Simulation summary

We ran r2SCAN+rVV10 on orthorhombic HgAlS2 in Amm2 and found that its magnetic moment per atom is 0.00 μB/atom.